r2SCAN run on rhombohedral BaTiO3 (R3m), interstitial W (remark: the spin is unsure; a lower state may be missing; the guest may have taken a host atom's site) finished: number of unpaired electrons (q = +6) = 0.0, number of unpaired electrons (q = +5) = 1, number of unpaired electrons (q = +3) = 1, number of unpaired electrons (q = +2) = 2
r2SCAN run on AlGa3P4 (No. 215), B atom occupying a P lattice site (B_P), alloy with ordered site occupancies (remark: the spin is unsure) finished: number of unpaired electrons (q = 0) = 2, number of unpaired electrons (q = -1) = 1, number of unpaired electrons (q = -2) = 0.0, B local moment for q = 0 (PAW sphere) = 0.40 μ_B, B local moment for q = -1 (PAW sphere) = 0.21 μ_B
r2SCAN run on MgZn3Se4 (P-43m), Sb on Mg's site, an ordered alloy finished: number of unpaired electrons (q = +3) = 0.0, number of unpaired electrons (q = +2) = 1, number of unpaired electrons (q = +1) = 0.0, number of unpaired electrons (q = 0) = 1, number of unpaired electrons (q = -1) = 0.0, Sb local moment for q = +2 (PAW sphere) = 0.09 μ_B
r2SCAN run on AlAs8Ga7 (No. 216), K atom occupying a Ga lattice site (K_Ga), ordered alloy, 24g site, CN = 4 (As), mean bond 2.46 Å finished: number of unpaired electrons (q = 0) = 0.0, number of unpaired electrons (q = -1) = 1, number of unpaired electrons (q = -2) = 0.0, K local moment for q = -1 (PAW sphere) = 0.02 μ_B
r²SCAN+rVV10 run on stibnite diantimony trisulfide, Cr atom occupying a Sb lattice site (Cr_Sb), Wyckoff position 4c, coordinated by 5 S at an average distance of 2.70 Å finished: number of unpaired electrons (q = 0) = 3, number of unpaired electrons (q = -1) = 4, number of unpaired electrons (q = -3) = 4, Cr local moment for q = 0 (PAW sphere) = 2.78 μ_B, Cr local moment for q = -1 (PAW sphere) = 3.30 μ_B, Cr local moment for q = -3 (PAW sphere) = 3.31 μ_B
r²SCAN+rVV10 run on Al4AsSb3 (No. 215), Ir atom occupying an Al lattice site (Ir_Al), alloy with ordered site occupancies (remark: the spin is unsure) finished: number of unpaired electrons (q = +2) = 0.0
r2SCAN run on rhombohedral lanthanum aluminium oxide (No. 167), W atom occupying an Al lattice site (W_Al) (remark: the spin is unsure) finished: number of unpaired electrons (q = +3) = 0.0, number of unpaired electrons (q = +2) = 1, number of unpaired electrons (q = +1) = 2, number of unpaired electrons (q = 0) = 3, number of unpaired electrons (q = -1) = 2, W local moment for q = +2 (PAW sphere) = 0.75 μ_B
r²SCAN+rVV10 run on orthorhombic diantimony triselenide (No. 62), interstitial Mo (Mo_i) (remark: the spin is unsure; a lower state may be missing) finished: number of unpaired electrons (q = +6) = 0.0, number of unpaired electrons (q = +5) = 1, number of unpaired electrons (q = +4) = 2, number of unpaired electrons (q = +3) = 3, number of unpaired electrons (q = -2) = 2, number of unpaired electrons (q = -3) = 1